DFT results

Q: What does PET-MAD-S 1.6 (machine-learned potential) give for the (11-20) surface plane of CdI2-type PdTe2 (4.0 Å thick film)?
A: The surface formation energy is 0.46 J m-2.

Q: What does DFT (PBEsol) give for the (11-20) surface plane of WC-type TaC (space group P-6m2, #187) (6.1 Å thick film)?
A: The E_vac − EF is 3.69 eV.
As measured, TaC (Fm-3m) has a work function of 3.8 eV.

Task: estimate the DFT (PBEsol) result for a neutral vacant arsenic site (Va_{As}) (site 4 of 6) in In2Al5PAs6 (space group P1, #1) (28-atom simulation cell) (remark: doubtful).
Answer: total spin moment ms of the cell 0.283 μB and largest single-site spin moment (m_max) 0.022 μB

Q: What does DFT (PBEsol) give for the (100) surface plane of YNi2B2C (space group I4/mmm, #139) (3.5 Å thick film)?
A: The mean nearest-neighbor separation is 1.797 Å, the film thickness measured between the outermost atomic centers is 1.938 Å and the shortest interatomic distance is 1.471 Å.